Computed values

Within r2SCAN meta-GGA, CuDySrSe3 [Pnma] is found to have a D_calc of 6.23 g cm⁻³ and an E_hull (compound itself excluded from the hull) of -41 meV/atom.
FeCoB2 [Pmn21] was studied in r2SCAN meta-GGA, where its D_calc equals 7.23 g cm⁻³, its cohesive energy of the solid equals 5.69 eV/atom and its D(E_F) equals 0.457 per eV per atom.
HfCa4N4 [P-1] was studied in r2SCAN meta-GGA, where its D_calc equals 4.34 g cm⁻³, its E_hull (compound itself excluded from the hull) equals -16 meV/atom and its cohesive energy of the solid equals 5.11 eV/atom.
Within r2SCAN meta-GGA, Al24Ga7FeN32 [Cm] is found to have a D_calc of 3.99 g cm⁻³, an E_hull (compound itself excluded from the hull) of 14 meV/atom and a cohesive energy of the solid of 5.48 eV/atom.
Within r2SCAN meta-GGA, Hf4Zr2N5 [C2/m] is found to have a D_calc of 11.41 g cm⁻³, an E_hull (compound itself excluded from the hull) of 45 meV/atom, a cohesive energy of the solid of 7.32 eV/atom and a D(E_F) of 0.38 per eV per atom.
Experimentally, Zr2S3 (phase not stated) has a density of 4.29 g/cm³. Within r²SCAN+rVV10, Zr2S3 [C2/m] is found to have a D_calc of 4.57 g cm⁻³, an E_hull (compound itself excluded from the hull) of -12 meV/atom, a cohesive energy of the solid of 6.13 eV/atom and a D(E_F) of 0.46 per eV per atom.
In2CuAsTe2 [I-4m2] was studied in r2SCAN meta-GGA, where its D_calc equals 5.80 g cm⁻³, its E_hull (compound itself excluded from the hull) equals 2 meV/atom and its cohesive energy of the solid equals 3.06 eV/atom.
Within r²SCAN+rVV10, Ni2CsAs2 [C2/m] is found to have a D_calc of 5.87 g cm⁻³, an E_hull (compound itself excluded from the hull) of -40 meV/atom, a cohesive energy of the solid of 3.82 eV/atom and a D(E_F) of 0.32 per eV per atom.
Ba2HoB2O6Cl [P2_1/m] was studied in r²SCAN+rVV10, where its D_calc equals 5.24 g cm⁻³ and its E_hull (compound itself excluded from the hull) equals -9 meV/atom.
Within HSEsol, AlSc7Ag8Cs16Br48 [Fm-3m] is found to have a D_calc of 4.64 g cm⁻³ and an E_hull (compound itself excluded from the hull) of 9 meV/atom.
Within r2SCAN meta-GGA, SnHgCu2Se2S2 [C2] is found to have a D_calc of 6.05 g cm⁻³, an E_hull (compound itself excluded from the hull) of 20 meV/atom and a cohesive energy of the solid of 3.17 eV/atom.
Within r²SCAN+rVV10, Bi3O2Se3 [I4/mmm] is found to have a D_calc of 8.24 g cm⁻³, an E_hull (compound itself excluded from the hull) of 39 meV/atom and a cohesive energy of the solid of 3.48 eV/atom.
CuNi2O4 [I41/amd] was studied in r2SCAN meta-GGA, where its D_calc equals 6.09 g cm⁻³, its E_hull (compound itself excluded from the hull) equals -16 meV/atom, its cohesive energy of the solid equals 4.51 eV/atom and its D(E_F) equals 0.48 per eV per atom.
Within r2SCAN meta-GGA, Ti4Bi2NaKO12 [Amm2] is found to have a D_calc of 5.59 g cm⁻³, an E_hull (compound itself excluded from the hull) of 20 meV/atom and a cohesive energy of the solid of 5.60 eV/atom.
When Al2Nb3N (P4132) is measured, the density is 6.61 g/cm³ (cubic, X-ray density from lattice parameter). Within r2SCAN meta-GGA, Al2Nb3N [P4_132] is found to have a D_calc of 6.61 g cm⁻³, an E_hull (compound itself excluded from the hull) of -39 meV/atom, a cohesive energy of the solid of 6.01 eV/atom and a D(E_F) of 0.33 per eV per atom.
RuGa7Cu8O16 [P1] was studied in r2SCAN meta-GGA, where its D_calc equals 6.01 g cm⁻³, its E_hull (compound itself excluded from the hull) equals 214 meV/atom and its cohesive energy of the solid equals 4.43 eV/atom.